First-principles data

r2SCAN gives SnP2N4 (Cmm2) a mean net atomic charge of Sn from Bader analysis of 1.29 e, a mean net atomic charge of P from Bader analysis of 3.65 e and a mean net atomic charge of N from Bader analysis of -2.15 e.
r2SCAN gives ScCoB (Pnma, #62) a mean net atomic charge of Sc from Bader analysis of 1.59 e, a mean net atomic charge of Co from Bader analysis of -0.62 e and a mean net atomic charge of B from Bader analysis of -0.97 e.